Compound	Case	Theory	Wiberg bond order between the central Ta and the leaving O	Central Ta atomic charge (IAO) [e]	Intrinsic atomic orbital (IAO) charge of the departing oxygen [e]
first reaction intermediate formed when H$_{3}$PO$_{4}$ breaks the Ta-O bond of TaO(OH)$_{2}$-OTaO(OH)$_{2}$ (a model cluster for Ta$_{2}$O$_{5}$) in water	4 further explicit waters, etchant at 1 mol/L, a path on which the metal first binds the new group; at this point: with the bond whole and a new group other than water on the metal	ωB97M-V/SMD//B3LYP-D4	1.1	1.98	-0.77